Simulation summary

Q: What does harmonic transition-state theory on optB88-vdW//rev-vdW-DF2 give for the reaction SiCl4* → SiCl3* + Cl* on Si-terminated tetragonal MoSi2(112) precovered with 16.9 Si per nm² (1.24 nm² cell) (remark: the same calculation in rev-vdW-DF2 missed its lab check on clean surfaces' barriers; the layer has a lower arrangement that the search missed; the surface itself rearranges; counts from the reactant's rearranged layer; DFT didn't follow the whole path; may be too fast, as any rise to the separated fragments isn't counted)?
A: The log10 of the reactive sticking coefficient at 300 °C is -2.4.